Relaxed structures from a DFT study of a C vacancy near the interface of SiO2 on the polar faces of 4H-SiC (model 3)

They can include metastable forms and reference structures, such as a clean host or a free molecule. Learned potentials proposed many of the starting structures, and made any amorphous part.

A periodic cell (C90H8O62Si119, charge -1, net moment 1 μB), relaxed in HSE06:
279
Lattice="11.0972 0 0 -0.4268 11.089 0 -0.2774 0.1456 26.3739" pbc="T T T"
C 8.013 0.851 0.629
C 4.096 4.494 0.639
C 3.291 7.502 0.593
C 0.017 0.111 0.673
C 5.001 1.541 0.727
C 7.107 3.789 0.691
C 5.455 9.688 0.693
C 1.946 2.194 0.791
C 10.107 3.038 0.766
C 1.136 5.227 0.783
C 9.252 6.021 0.85
C 6.298 6.732 0.819
C 0.344 8.133 0.753
Si 10.069 9.414 0.75
C 2.371 10.423 0.816
C 8.336 9.022 1.166
Si 9.75 1.264 1.268
Si 6.714 2.052 1.311
Si 3.691 2.757 1.283
Si 8.823 4.274 1.347
Si 5.827 5.002 1.33
Si 2.854 5.755 1.281
Si 5.018 7.974 1.326
Si 7.126 10.248 1.285
Si 4.138 10.9 1.285
Si 0.71 3.502 1.37
Si -0.129 6.469 1.405
Si 1.999 8.665 1.369
Si 7.986 7.265 1.47
Si 1.568 0.523 1.615
C 9.664 1.187 3.197
C 6.711 2.031 3.198
C 3.706 2.753 3.197
C 8.844 4.206 3.242
C 5.848 4.972 3.222
C 2.894 5.734 3.196
C 5.062 7.989 3.227
C 4.132 10.881 3.197
C 0.724 3.467 3.259
C -0.094 6.428 3.283
C 8.022 7.145 3.337
C 2.046 8.651 3.261
C 10.187 9.358 3.313
C 1.586 0.516 3.41
Si 6.3 0.274 3.767
Si 8.425 2.471 3.838
Si 5.417 3.247 3.835
Si 2.445 3.993 3.842
Si 4.601 6.23 3.847
Si 3.314 1.034 3.889
Si 0.277 1.742 3.909
Si 10.554 4.714 3.878
Si 7.567 5.434 3.888
Si 1.607 6.936 3.876
Si 9.743 7.684 3.897
Si 6.821 8.434 3.932
Si 3.74 9.165 3.866
Si 0.727 9.847 3.928
Si 8.92 10.505 3.894
C 6.308 0.258 5.704
C 8.432 2.482 5.74
C 5.434 3.231 5.733
C 2.454 3.983 5.746
C 4.585 6.199 5.745
C 3.32 1.024 5.776
C 0.309 1.757 5.792
C 10.564 4.713 5.774
C 7.568 5.433 5.777
C 1.608 6.933 5.775
C 9.718 7.655 5.804
C 6.722 8.395 5.803
C 3.738 9.151 5.764
C 0.769 9.879 5.827
C 8.861 10.616 5.786
Si 6.72 1.989 6.335
Si 1.604 0.522 6.404
Si 9.703 1.253 6.385
Si 3.732 2.751 6.37
Si 0.748 3.487 6.387
Si 8.859 4.21 6.371
Si 5.858 4.957 6.365
Si 2.881 5.704 6.38
Si -0.099 6.439 6.4
Si 8.015 7.162 6.392
Si 5.007 7.915 6.386
Si 2.037 8.652 6.412
Si 10.149 9.38 6.407
Si 7.155 10.124 6.381
Si 4.172 10.871 6.366
C 6.715 1.991 8.228
C 1.599 0.533 8.304
C 9.711 1.255 8.266
C 3.727 2.75 8.256
C 0.757 3.488 8.282
C 8.869 4.22 8.254
C 5.853 4.961 8.252
C 2.878 5.702 8.275
C -0.09 6.449 8.295
C 8.011 7.175 8.275
C 5.001 7.91 8.276
C 2.032 8.651 8.308
C 10.142 9.395 8.31
C 7.15 10.12 8.271
C 4.161 10.87 8.259
Si 7.151 3.727 8.834
Si 8.003 0.759 8.863
Si 4.998 1.513 8.865
Si 2.034 2.259 8.92
Si 10.143 2.977 8.879
Si 4.144 4.466 8.892
Si 1.177 5.215 8.918
Si 9.298 5.954 8.89
Si 6.302 6.69 8.875
Si 3.299 7.416 8.929
Si 0.325 8.173 8.949
Si 8.441 8.892 8.923
Si 5.439 9.636 8.886
Si 2.453 10.38 8.911
Si 10.557 11.121 8.93
C 7.996 0.75 10.736
C 7.155 3.733 10.7
C 4.986 1.515 10.752
C 2.038 2.27 10.831
C 10.143 2.971 10.76
C 4.136 4.47 10.786
C 1.17 5.222 10.819
C 9.314 5.962 10.776
C 6.31 6.695 10.753
C 3.29 7.413 10.84
C 8.449 8.884 10.839
C 5.434 9.631 10.772
C 2.446 10.388 10.809
C 10.548 11.134 10.845
C 0.329 8.191 10.873
Si 6.714 2.001 11.275
Si 8.875 4.226 11.31
Si 5.866 4.965 11.301
Si 1.597 0.541 11.435
Si 9.659 1.273 11.426
Si 0.732 3.498 11.413
Si 8.017 7.138 11.437
Si 5.015 7.9 11.389
Si 7.147 10.118 11.381
Si 4.161 10.873 11.383
Si 3.754 2.76 11.465
Si 2.864 5.684 11.478
Si -0.092 6.46 11.467
Si 2.042 8.68 11.492
Si 10.141 9.42 11.516
C 6.707 1.982 13.084
C 8.902 4.241 13.134
C 5.848 4.973 13.117
C 1.596 0.58 13.321
C 0.701 3.509 13.294
C 5.021 7.868 13.263
C 7.132 10.095 13.255
C 4.177 10.87 13.265
C 9.601 1.29 13.353
C 3.788 2.771 13.444
C 2.857 5.666 13.439
C -0.067 6.478 13.389
C 8.02 7.091 13.364
C 2.074 8.713 13.43
C 10.145 9.451 13.481
Si 6.311 0.316 13.752
Si 0.229 1.788 13.839
Si 6.734 8.338 13.835
Si 3.351 1.014 13.908
Si 8.272 2.641 13.85
Si 5.641 3.287 13.878
Si 10.506 4.752 13.893
Si 7.527 5.249 13.873
Si 4.627 6.126 13.857
Si 2.382 3.903 14.035
Si 1.645 6.989 14.039
Si 9.706 7.672 14.013
Si 3.849 9.15 13.956
Si 8.765 10.652 13.993
Si 0.799 9.986 14.066
C 7.152 3.714 15.093
O 6.411 0.526 15.367
O 3.411 0.843 15.531
O 0.076 1.872 15.451
O 10.207 4.835 15.528
O 4.852 5.925 15.468
H 9.687 7.644 15.495
O 6.704 8.245 15.46
O 4.224 9.13 15.587
O 8.435 10.682 15.627
O 2.044 3.63 15.668
O 1.77 7.2 15.677
O 1.007 10.244 15.711
H 7.154 3.706 16.177
Si 7.078 11.096 16.43
Si 1.003 2.651 16.511
Si 5.546 8.734 16.479
Si 2.389 0.173 16.584
Si 10.521 4.896 17.112
Si 4.709 6.037 17.061
Si 1.87 6.77 17.234
O 1.69 1.449 17.324
O 6.291 9.939 17.267
O 7.828 1.224 17.416
O 0.009 3.44 17.512
O 0.599 5.883 17.507
O 3.177 5.877 17.484
O 5.213 7.521 17.49
O 5.505 4.852 17.788
O 2.724 10.556 17.805
O 9.349 5.508 18.051
O 1.848 7.862 18.426
Si 7.556 1.658 18.925
O 7.033 3.183 19.015
Si 5.737 4.127 19.211
Si 9.646 6.331 19.45
O 10.535 7.701 19.41
Si 2.585 10.575 19.417
O 6.466 0.699 19.657
O 8.968 1.519 19.693
O 4.472 3.226 19.665
Si 0.937 8.254 19.725
O 1.167 9.866 19.82
O 3.829 9.662 19.916
O 3.066 0.985 20.043
O 8.19 6.76 19.969
O 6.023 5.271 20.308
O 10.429 5.295 20.421
O 5.894 7.931 20.426
Si 6.788 6.627 20.745
Si 3.836 2.216 20.774
Si 4.793 8.964 21.007
O 1.389 7.681 21.181
Si 6.263 0.625 21.278
Si 9.056 1.671 21.294
O 9.426 3.182 21.628
O 5.014 1.563 21.674
O 5.583 10.185 21.735
O 2.893 3.071 21.759
Si 10.318 4.493 21.818
O 10.151 0.708 21.936
O 7.603 1.266 21.912
O 3.864 8.104 21.992
O 2.757 5.709 22.095
O 7.099 6.496 22.323
Si 2.505 7.298 22.3
O 0.656 4.16 22.453
Si 2.258 4.269 22.638
O 9.497 5.386 22.848
O 8.922 9.63 23.054
Si 8.175 6.052 23.436
Si 9.572 11.082 23.376
O 2.135 7.64 23.869
O 0.37 0.207 24.021
O 2.66 4.2 24.214
O 8.763 7.296 24.231
O 8.96 0.709 24.389
Si 8.457 8.847 24.415
O 7.494 5.125 24.539
O 7.331 2.556 24.632
O 4.242 8.966 24.647
O 6.281 0.161 24.693
O 5.19 3.934 24.674
O 6.866 8.934 24.735
O 4.126 6.322 24.778
Si 7.582 1.057 25.144
Si 3.887 4.755 25.145
Si 3.296 7.7 25.063
Si 6.712 3.905 25.219
Si 5.537 9.737 25.236
O 9.51 9.435 25.444
Si 0.845 0.503 25.527
O 1.422 2.047 25.742
O 1.729 10.6 25.773
H 4.715 1.673 26.004
H 9.872 3.199 26.042
H 0.799 5.359 26.06
H 8.983 6.212 26.133
H 6.113 6.889 26.102
H 0.228 8.096 26.055

A periodic cell (C90H8O62Si119, charge -2), relaxed in HSE06:
279
Lattice="11.0972 0 0 -0.4268 11.089 0 -0.2774 0.1456 26.3739" pbc="T T T"
C 7.975 0.879 0.628
C 4.085 4.51 0.639
C 3.272 7.518 0.599
C 11.081 0.122 0.706
C 4.978 1.561 0.719
C 7.093 3.822 0.679
C 5.405 9.715 0.681
C 1.926 2.202 0.794
C 10.085 3.048 0.774
C 1.123 5.234 0.788
C 6.285 6.759 0.829
C 0.31 8.153 0.788
C 2.333 10.433 0.819
C 9.23 6.055 0.867
Si 10.012 9.431 0.901
Si 9.707 1.269 1.283
Si 6.694 2.087 1.302
Si 3.672 2.77 1.28
Si 5.819 5.029 1.332
Si 2.843 5.77 1.284
Si 5.01 8.007 1.335
C 8.246 9.098 1.308
Si 4.096 10.915 1.275
Si 0.691 3.506 1.374
Si 8.809 4.296 1.351
Si -0.14 6.477 1.414
Si 1.978 8.676 1.383
Si 7.006 10.341 1.433
Si 7.963 7.308 1.514
Si 1.542 0.536 1.629
C 9.618 1.136 3.204
C 6.685 2.073 3.186
C 3.694 2.764 3.194
C 8.844 4.189 3.245
C 5.848 4.988 3.224
C 2.906 5.744 3.198
C 5.111 8.032 3.234
C 4.092 10.905 3.183
C 0.713 3.451 3.262
C -0.076 6.407 3.29
C 2.068 8.649 3.27
C 10.232 9.333 3.299
C 1.573 0.515 3.421
C 8.048 7.106 3.367
Si 6.312 0.266 3.627
Si 8.408 2.45 3.827
Si 5.407 3.264 3.827
Si 2.439 3.996 3.838
Si 4.625 6.263 3.842
Si 3.301 1.043 3.883
Si 0.242 1.714 3.907
Si 10.552 4.701 3.877
Si 7.575 5.42 3.895
Si 1.62 6.936 3.876
Si 9.768 7.662 3.894
Si 6.952 8.502 3.934
Si 3.764 9.182 3.857
Si 0.746 9.838 3.935
Si 8.837 10.365 3.873
C 6.328 0.243 5.652
C 8.437 2.471 5.736
C 5.435 3.229 5.73
C 2.456 3.982 5.745
C 4.594 6.199 5.744
C 3.326 1.024 5.774
C 0.31 1.751 5.793
C 10.567 4.706 5.777
C 7.574 5.42 5.787
C 1.617 6.93 5.778
C 9.732 7.649 5.807
C 6.74 8.384 5.815
C 3.751 9.15 5.761
C 0.781 9.875 5.835
C 8.883 10.599 5.792
Si 6.722 1.97 6.305
Si 4.195 10.872 6.336
Si 1.612 0.519 6.396
Si 9.707 1.233 6.372
Si 3.737 2.749 6.362
Si 0.751 3.479 6.379
Si 8.863 4.196 6.366
Si 5.863 4.952 6.36
Si 2.891 5.703 6.372
Si -0.09 6.434 6.395
Si 8.022 7.156 6.386
Si 5.028 7.916 6.374
Si 2.052 8.651 6.406
Si 10.159 9.377 6.406
Si 7.169 10.118 6.362
C 6.721 1.983 8.215
C 4.173 10.868 8.246
C 1.607 0.529 8.303
C 9.717 1.25 8.264
C 3.733 2.747 8.253
C 0.764 3.483 8.28
C 8.877 4.212 8.254
C 5.86 4.957 8.252
C 2.887 5.698 8.274
C -0.081 6.442 8.296
C 8.022 7.167 8.278
C 5.01 7.907 8.274
C 2.043 8.646 8.307
C 10.153 9.387 8.315
C 7.157 10.117 8.269
Si 7.157 3.719 8.822
Si 8.009 0.754 8.853
Si 5.007 1.508 8.852
Si 2.042 2.254 8.912
Si 10.15 2.969 8.872
Si 4.152 4.462 8.885
Si 1.186 5.209 8.91
Si 9.307 5.947 8.884
Si 6.312 6.686 8.867
Si 3.31 7.413 8.921
Si 0.335 8.168 8.944
Si 8.448 8.888 8.914
Si 5.448 9.634 8.875
Si 2.465 10.377 8.899
Si 10.564 11.116 8.922
C 8.004 0.747 10.733
C 4.994 1.511 10.746
C 7.162 3.728 10.695
C 2.046 2.266 10.829
C 10.152 2.966 10.758
C 4.144 4.466 10.784
C 1.179 5.217 10.817
C 9.323 5.957 10.774
C 6.318 6.691 10.75
C 3.299 7.408 10.838
C 8.456 8.881 10.838
C 5.442 9.627 10.769
C 2.456 10.384 10.805
C -0.541 11.13 10.843
C 0.339 8.186 10.873
Si 6.722 1.997 11.267
Si 8.883 4.22 11.301
Si 5.875 4.961 11.293
Si 1.606 0.536 11.427
Si 9.667 1.269 11.417
Si 0.741 3.493 11.405
Si 8.025 7.134 11.428
Si 5.024 7.896 11.381
Si 7.155 10.115 11.374
Si 4.17 10.869 11.375
Si 3.762 2.755 11.456
Si 2.873 5.68 11.471
Si -0.083 6.455 11.459
Si 2.051 8.676 11.484
Si 10.149 9.415 11.508
C 6.715 1.979 13.08
C 8.909 4.236 13.128
C 5.856 4.969 13.112
C 1.605 0.576 13.316
C 9.609 1.286 13.349
C 0.709 3.505 13.29
C 5.029 7.865 13.26
C 7.14 10.093 13.254
C 4.187 10.867 13.263
C 3.796 2.767 13.442
C 2.865 5.662 13.438
C -0.059 6.474 13.385
C 8.028 7.087 13.361
C 2.082 8.71 13.426
C 10.153 9.447 13.479
Si 6.32 0.315 13.75
Si 0.237 1.783 13.831
Si 8.28 2.637 13.843
Si 6.742 8.335 13.829
Si 3.359 1.01 13.902
Si 5.649 3.283 13.872
Si 10.514 4.748 13.883
Si 7.536 5.245 13.866
Si 4.635 6.123 13.852
Si 3.857 9.147 13.949
Si 2.39 3.9 14.029
Si 1.652 6.986 14.032
Si 9.714 7.668 14.007
Si 8.774 10.649 13.989
Si 0.806 9.982 14.059
C 7.161 3.71 15.089
O 6.426 0.532 15.367
O 0.084 1.866 15.445
O 3.418 0.839 15.528
O 10.216 4.829 15.52
O 4.86 5.923 15.466
H 9.696 7.638 15.49
O 6.712 8.243 15.457
O 4.232 9.13 15.583
O 8.446 10.682 15.626
O 2.051 3.628 15.665
O 1.771 7.198 15.674
O 1.012 10.24 15.708
H 7.163 3.703 16.173
Si 7.09 11.098 16.431
Si 1.009 2.648 16.504
Si 5.555 8.734 16.472
Si 2.393 0.17 16.578
Si 10.525 4.89 17.102
Si 4.713 6.04 17.058
Si 1.87 6.768 17.229
O 1.696 1.447 17.32
O 6.299 9.939 17.262
O 7.848 1.213 17.432
O 0.011 3.434 17.505
O 0.604 5.874 17.505
O 3.181 5.881 17.481
O 5.218 7.524 17.486
O 5.504 4.858 17.796
O 2.722 10.553 17.803
O 9.348 5.506 18.033
O 1.843 7.858 18.422
Si 7.562 1.661 18.936
O 7.026 3.183 19.006
Si 5.733 4.127 19.217
Si 9.643 6.312 19.442
O 10.535 7.682 19.412
Si 2.58 10.572 19.416
O 6.473 0.699 19.661
O 8.968 1.554 19.72
O 4.468 3.223 19.664
Si 0.935 8.244 19.725
O 1.162 9.858 19.815
O 3.828 9.664 19.915
O 3.053 0.985 20.036
O 8.187 6.741 19.96
O 6.022 5.265 20.32
O 10.422 5.252 20.391
O 5.892 7.924 20.42
Si 3.826 2.214 20.773
Si 6.79 6.624 20.751
Si 4.792 8.959 21.006
O 1.387 7.674 21.178
Si 6.257 0.622 21.283
Si 9.043 1.682 21.327
O 4.997 1.548 21.669
O 9.411 3.189 21.691
O 5.588 10.178 21.727
O 2.889 3.074 21.757
Si 10.317 4.501 21.821
O 7.582 1.28 21.921
O 10.12 0.689 21.952
O 3.859 8.099 21.983
O 2.754 5.71 22.096
O 7.108 6.513 22.325
Si 2.5 7.299 22.308
O 0.657 4.16 22.445
Si 2.257 4.271 22.646
O 9.527 5.464 22.809
O 8.893 9.628 23.125
Si 8.193 6.076 23.44
Si 9.538 11.085 23.409
O 2.117 7.654 23.865
O 0.338 0.195 24.042
O 2.655 4.203 24.218
O 8.752 7.308 24.266
O 8.938 0.747 24.398
O 7.539 5.095 24.504
Si 8.427 8.854 24.497
O 7.274 2.552 24.622
O 4.22 8.98 24.634
O 6.273 0.153 24.676
O 5.189 3.991 24.654
O 4.097 6.344 24.774
O 6.832 8.915 24.782
Si 3.275 7.725 25.074
Si 7.551 1.065 25.162
Si 6.707 3.921 25.211
Si 3.878 4.779 25.152
Si 5.51 9.748 25.26
Si 0.799 0.485 25.556
O 9.428 9.448 25.559
O 1.397 2.029 25.75
O 1.683 10.579 25.778
H 4.694 1.692 25.996
H 9.849 3.193 26.05
H 0.791 5.363 26.065
H 6.122 6.918 26.115
H 0.168 8.145 26.083
H 8.965 6.246 26.151

A periodic cell (C90H8O62Si119, charge -1, net moment 1 μB), relaxed in HSE06:
279
Lattice="11.0972 0 0 -0.4268 11.089 0 -0.2774 0.1456 26.3739" pbc="T T T"
C 4.131 4.532 0.643
C 3.329 7.494 0.571
C 0.049 0.127 0.672
C 7.995 0.851 0.68
C 5.002 1.583 0.731
C 10.111 3.078 0.739
C 7.125 3.84 0.694
C 0.446 8.14 0.725
C 5.399 9.712 0.694
C 1.974 2.24 0.804
C 1.153 5.235 0.761
C 2.382 10.452 0.813
C 9.252 6.123 0.922
C 6.361 6.812 0.864
Si 10.323 9.44 1.13
Si 9.738 1.298 1.25
Si 6.709 2.099 1.341
Si 3.715 2.798 1.298
Si 5.863 5.053 1.348
Si 2.87 5.763 1.276
Si 5.017 7.997 1.328
Si 4.13 10.944 1.308
Si 0.714 3.522 1.369
Si 8.83 4.322 1.365
Si -0.089 6.479 1.392
Si 2.09 8.671 1.353
Si 1.609 0.573 1.617
Si 7.984 7.356 1.679
Si 6.763 10.527 1.663
C 7.731 9.275 2.502
C 10.263 9.321 3.107
C 9.682 1.182 3.151
C 6.69 2.111 3.215
C 3.701 2.761 3.204
C 0.725 3.462 3.25
C 8.865 4.161 3.244
C 5.843 4.98 3.231
C 2.887 5.714 3.187
C 5.012 7.936 3.219
C 2.087 8.637 3.238
C 4.087 10.899 3.21
C -0.063 6.412 3.267
C 1.585 0.522 3.4
C 8.042 6.985 3.459
Si 6.29 0.328 3.7
Si 8.861 10.447 3.662
Si 8.421 2.44 3.824
Si 5.404 3.271 3.846
Si 2.437 3.987 3.841
Si 4.58 6.213 3.846
Si 6.774 8.31 3.817
Si 3.307 1.041 3.896
Si 0.264 1.736 3.886
Si 10.559 4.698 3.873
Si 7.572 5.325 3.93
Si 1.628 6.926 3.868
Si 9.758 7.627 3.878
Si 3.759 9.174 3.864
Si 0.79 9.837 3.872
C 8.852 10.569 5.643
C 6.281 0.279 5.691
C 8.426 2.464 5.724
C 5.416 3.238 5.739
C 2.443 3.983 5.741
C 4.581 6.196 5.742
C 6.717 8.411 5.715
C 3.302 1.029 5.776
C 0.297 1.753 5.766
C 10.558 4.711 5.765
C 7.559 5.398 5.804
C 1.612 6.93 5.761
C 9.735 7.662 5.768
C 3.731 9.158 5.755
C 0.746 9.867 5.768
Si 9.69 1.214 6.32
Si 6.703 1.985 6.322
Si 8.005 7.163 6.338
Si 7.14 10.133 6.298
Si 1.589 0.519 6.375
Si 3.72 2.752 6.37
Si 0.739 3.479 6.374
Si 8.857 4.186 6.371
Si 5.845 4.95 6.376
Si 2.88 5.701 6.375
Si -0.093 6.436 6.383
Si 5.01 7.923 6.353
Si 2.032 8.651 6.388
Si 10.13 9.383 6.368
Si 4.169 10.885 6.354
C 9.703 1.233 8.219
C 6.712 1.992 8.218
C 8.868 4.208 8.248
C 8.007 7.175 8.234
C 5.005 7.912 8.248
C 7.151 10.117 8.216
C 4.154 10.87 8.249
C 1.591 0.523 8.279
C 3.72 2.748 8.252
C 0.751 3.48 8.267
C 5.844 4.959 8.255
C 2.872 5.7 8.267
C -0.095 6.446 8.275
C 2.025 8.653 8.284
C 10.135 9.393 8.274
Si 7.998 0.751 8.831
Si 7.146 3.723 8.826
Si 4.996 1.511 8.852
Si 2.028 2.251 8.903
Si 10.137 2.958 8.854
Si 4.138 4.464 8.888
Si 1.171 5.21 8.903
Si 9.292 5.95 8.865
Si 6.301 6.69 8.854
Si 3.299 7.418 8.905
Si 0.319 8.172 8.924
Si 8.432 8.893 8.886
Si 5.442 9.638 8.856
Si 2.45 10.379 8.894
Si 10.549 11.114 8.903
C 7.994 0.746 10.711
C 4.984 1.515 10.74
C 10.14 2.962 10.738
C 7.152 3.733 10.691
C 6.309 6.696 10.735
C 2.034 2.265 10.816
C 4.132 4.468 10.78
C 1.167 5.219 10.806
C 9.31 5.961 10.754
C 3.29 7.414 10.821
C 8.446 8.884 10.813
C 5.436 9.63 10.75
C 2.445 10.386 10.795
C 10.545 11.13 10.822
C 0.326 8.19 10.851
Si 6.714 1.998 11.257
Si 8.874 4.223 11.289
Si 5.865 4.966 11.288
Si 1.594 0.537 11.418
Si 9.656 1.267 11.405
Si 0.728 3.493 11.394
Si -0.096 6.459 11.447
Si 8.015 7.139 11.416
Si 5.016 7.9 11.372
Si 7.147 10.118 11.364
Si 4.163 10.872 11.367
Si 3.751 2.757 11.452
Si 2.863 5.684 11.465
Si 2.04 8.679 11.473
Si 10.137 9.418 11.494
C 6.709 1.983 13.068
C 8.904 4.241 13.115
C 5.848 4.974 13.105
C 7.133 10.098 13.245
C 1.595 0.577 13.305
C 9.601 1.289 13.334
C 0.701 3.508 13.278
C 8.019 7.093 13.347
C 5.021 7.867 13.251
C 4.183 10.871 13.254
C 3.788 2.768 13.433
C 2.859 5.666 13.432
C -0.068 6.478 13.371
C 2.074 8.713 13.413
C 10.143 9.45 13.464
Si 6.316 0.323 13.75
Si 0.228 1.786 13.82
Si 8.274 2.642 13.832
Si 6.734 8.341 13.822
Si 3.352 1.011 13.895
Si 5.643 3.286 13.862
Si 10.507 4.752 13.876
Si 7.529 5.249 13.856
Si 4.631 6.125 13.856
Si 3.85 9.152 13.939
Si 2.382 3.901 14.02
Si 1.644 6.989 14.024
Si 9.706 7.672 13.995
Si 0.797 9.983 14.048
Si 8.766 10.655 13.983
C 7.156 3.714 15.078
O 6.437 0.559 15.367
O 0.074 1.867 15.434
O 6.704 8.253 15.45
O 3.411 0.834 15.519
O 10.208 4.835 15.514
O 4.871 5.919 15.471
H 9.687 7.643 15.478
O 4.226 9.143 15.571
O 8.443 10.699 15.622
O 2.043 3.625 15.654
O 1.765 7.202 15.664
O 1.005 10.237 15.697
H 7.159 3.708 16.163
Si 7.094 11.118 16.439
Si 1.003 2.644 16.493
Si 5.547 8.751 16.464
Si 2.386 0.164 16.57
Si 10.522 4.888 17.097
Si 4.716 6.053 17.065
Si 1.87 6.763 17.217
O 1.688 1.441 17.309
O 6.291 9.955 17.255
O 7.866 1.209 17.473
O 0.009 3.432 17.496
O 0.599 5.876 17.495
O 3.179 5.874 17.465
O 5.201 7.546 17.48
O 2.71 10.546 17.8
O 5.515 4.907 17.854
O 9.352 5.488 18.049
O 1.851 7.85 18.417
Si 7.571 1.681 18.97
O 7.033 3.203 19.029
Si 5.747 4.156 19.264
O 10.56 7.631 19.448
Si 2.581 10.573 19.413
Si 9.643 6.278 19.464
O 6.478 0.723 19.697
O 4.48 3.248 19.707
Si 0.954 8.222 19.729
O 8.961 1.588 19.796
O 1.177 9.838 19.831
O 3.844 9.688 19.922
O 3.044 0.995 20.02
O 8.198 6.749 19.975
O 10.357 5.181 20.429
O 6.06 5.268 20.399
O 5.907 7.937 20.43
Si 3.808 2.218 20.777
Si 6.815 6.651 20.789
Si 4.808 8.977 21.008
O 1.416 7.647 21.181
Si 6.236 0.643 21.311
Si 9.019 1.648 21.406
O 4.953 1.534 21.693
O 5.607 10.188 21.746
O 2.854 3.061 21.764
O 9.521 3.094 21.865
Si 10.318 4.491 21.889
O 9.966 0.489 21.997
O 7.532 1.333 21.982
O 3.879 8.119 21.991
O 2.829 5.702 22.085
Si 2.539 7.283 22.296
O 7.168 6.629 22.37
O 0.679 4.243 22.502
Si 2.284 4.287 22.652
O 9.524 5.487 22.855
Si 8.203 6.116 23.499
Si 9.584 11.081 23.525
O 9.245 9.521 23.67
O 2.156 7.608 23.866
O 0.395 0.352 24.041
O 2.69 4.224 24.225
O 8.943 0.68 24.501
O 7.506 5.091 24.489
O 8.735 7.267 24.479
O 4.22 8.993 24.63
O 6.256 0.177 24.711
O 7.343 2.546 24.677
O 5.207 3.928 24.678
O 4.187 6.336 24.77
O 6.814 8.945 24.831
Si 8.413 8.787 24.857
Si 3.327 7.697 25.052
Si 7.544 1.053 25.221
Si 6.727 3.909 25.229
Si 3.924 4.774 25.151
Si 5.479 9.775 25.282
Si 0.899 0.56 25.547
O 1.452 2.098 25.758
O 1.756 10.633 25.763
H 4.711 1.715 26.008
H 9.876 3.26 26.017
H 0.821 5.356 26.038
H 0.256 8.176 26.011
H 8.919 6.329 26.211
H 6.232 6.962 26.155
O 8.856 9.203 26.358
